Simulation summary

Q: What does HSE06 give for LaCu$_{5}$ [F$\bar{4}$3m]?
A: The ΔH$_{f}$ is -0.12 eV per atom.
In the lab, LaCu5 (P6/mmm) shows a formation enthalpy of -75.7 kJ/mol, or -0.131 eV/atom (298 K).

Q: What does TM give for Mg2ScWO6 [C2/m] (remark: doubtful: it includes the strain energy of another functional's geometry)?
A: The ΔH$_{f}$ is -2.61 eV per atom.

Q: What does AM05 give for LiAlPb2O6 [R3] (remark: doubtful: it includes the strain energy of another functional's geometry)?
A: The ΔH$_{f}$ is -1.64 eV per atom.

Task: estimate the rev-vdW-DF2 result for In3GaSe3S [Cm].
Answer: ΔH$_{f}$ -0.52 eV per atom

Q: What does PET-MAD-S 1.6 (machine-learned potential) give for LiF$_{5}$ [I4$_{1}$/amd]?
A: The ΔH$_{f}$ is -0.80 eV per atom.

Task: estimate the LDA result for HfSn$_{2}$S$_{2}$Se$_{4}$ [P3m1] (remark: doubtful: it includes the strain energy of another functional's geometry).
Answer: ΔH$_{f}$ -0.74 eV per atom

Q: What does RPA@r2SCAN give for Nb$_{3}$Ru [Pm$\bar{3}$n]?
A: The ΔH$_{f}$ is -0.21 eV per atom.

Q: What does r2SCAN give for CoPt$_{6}$Ni [P4/mmm]?
A: The ΔH$_{f}$ is -0.12 eV per atom.

Task: estimate the r2SCAN result for AuSnBi [C2].
Answer: ΔH$_{f}$ 0.03 eV per atom

Task: estimate the LDA result for Pb$_{3}$F$_{4}$Br$_{2}$ [P$\bar{3}$m1].
Answer: ΔH$_{f}$ -2.25 eV per atom

Task: estimate the optB88-vdW result for Y$_{2}$Ga$_{2}$Ge$_{2}$N [I4/mmm] (remark: doubtful: it includes the strain energy of another functional's geometry).
Answer: ΔH$_{f}$ -0.59 eV per atom

Q: What does MS-PBEl give for silver zinc tin sulfide [I$\bar{4}$2m] (remark: doubtful: it includes the strain energy of another functional's geometry)?
A: The ΔH$_{f}$ is -0.30 eV per atom.